Lu2O3 (100)/Ca4P2O (001) junction
functional: r2SCAN+rVV10
work of separation: 1.77 J/m²
shortest distance across: 2.15 Å
interface dipole: -1.30 eV

SrCO3 (100)/Cr2O3 (0001) junction
functional: r2SCAN+rVV10
work of separation: 1.08 J/m²
shortest distance across: 2.11 Å
interface dipole: -0.22 eV

Amm2 La4O4Se3(100) on Fm-3m GeTe(100)
functional: r2SCAN+rVV10
work of separation: 0.50 J/m²
shortest distance across: 2.57 Å
interface dipole: -1.23 eV

Fd-3m Ge(110) on I-42d CuAlSe2(110)
functional: r2SCAN+rVV10
work of separation: 1.52 J/m²
shortest distance across: 2.30 Å
interface dipole: 0.08 eV

TmOI (001)/YCuS2 (101) junction
functional: r2SCAN+rVV10
work of separation: 0.31 J/m²
shortest distance across: 2.91 Å
interface dipole: -0.90 eV

Gd3GaO6 (110)/cubic CdSe (110) junction
functional: r2SCAN+rVV10
work of separation: 0.63 J/m²
shortest distance across: 2.24 Å
interface dipole: -1.24 eV

NbSe3 (001)/Tl (10-11) junction
functional: r2SCAN+rVV10
work of separation: 0.74 J/m²
shortest distance across: 2.95 Å
contact potential: 1.68 eV

KHgF3 (110)/Zn2SnO4 (100) [spinel (110)] junction
functional: r2SCAN+rVV10
work of separation: 1.71 J/m²
shortest distance across: 1.89 Å
interface dipole: 0.50 eV

SiSe2 (110)/NdS2 (100) junction
functional: r2SCAN+rVV10
work of separation: 0.37 J/m²
shortest distance across: 3.29 Å
interface dipole: -1.00 eV

Al (001) coating on Pd2Si (11−21) (Fe2P type)
functional: r2SCAN+rVV10
remark: this method failed its lab check
work of separation: 2.79 J/m²
work of adhesion (at most twice the metal's surface energy): 2.39 J/m²
contact angle: 0 degrees

Bi4Se3 (0001)/Zr2Si (211) junction
functional: r2SCAN+rVV10
work of separation: 2.08 J/m²
shortest distance across: 2.44 Å
contact potential: 0.59 eV

VP (10-10)/BiOCl (001) junction
functional: r2SCAN+rVV10
remark: this method failed a lab check: work of separation
work of separation: 0.23 J/m²

BeSe (110)/rhombohedral GeTe (11-20) junction
functional: r2SCAN+rVV10
work of separation: 0.22 J/m²
shortest distance across: 2.66 Å
interface dipole: 0.25 eV

I4/m Ti5Te4(110) on P63/mmc SrAgP(10-12)
functional: r2SCAN+rVV10
remark: this method failed a lab check: work of separation
work of separation: 0.91 J/m²

ZnTe (110)/cubic CdS (110) junction
functional: r2SCAN+rVV10
work of separation: 1.06 J/m²
shortest distance across: 2.32 Å
interface dipole: -0.07 eV

InTe (100)/CuTe (001) junction
functional: r2SCAN+rVV10
work of separation: 0.33 J/m²
shortest distance across: 3.85 Å
contact potential: -0.21 eV

Ta2GaC (0001)/AlP (110) junction
functional: r2SCAN+rVV10
remark: this method failed a lab check: work of separation
work of separation: 3.07 J/m²

Sr3Sn2O7 (100)/GaAs (100) junction
functional: r2SCAN+rVV10
work of separation: 1.06 J/m²
shortest distance across: 1.92 Å
interface dipole: -2.72 eV

hexagonal Co (0001)/SrF2 (111) junction
functional: r2SCAN+rVV10
remark: this method failed a lab check: work of separation
work of separation: 0.75 J/m²

InS (101)/BaBiO3 (001) junction
functional: r2SCAN+rVV10
work of separation: 1.27 J/m²
shortest distance across: 2.04 Å
interface dipole: 1.62 eV

BiInO3 (100)/orthorhombic BaTiO3 (010) junction
functional: r2SCAN+rVV10
work of separation: 2.19 J/m²
shortest distance across: 2.08 Å
interface dipole: 0.11 eV

Cu (001) coating on Ti-terminated Ti2AlN (0001) (211 MAX type)
functional: r2SCAN+rVV10
work of separation: 4.54 J/m²
work of adhesion (at most twice the metal's surface energy): 4.04 J/m²
contact angle: 0 degrees
spacing: 2.12 Å

BeAl2O4 (101)/LaNbO4 (010) junction
functional: r2SCAN+rVV10
work of separation: 1.92 J/m²
shortest distance across: 1.59 Å
interface dipole: 0.97 eV

Ni3Sn4 (100)/Hf3Ge (110) junction
functional: r2SCAN+rVV10
work of separation: 3.62 J/m²
shortest distance across: 2.42 Å
contact potential: 0.56 eV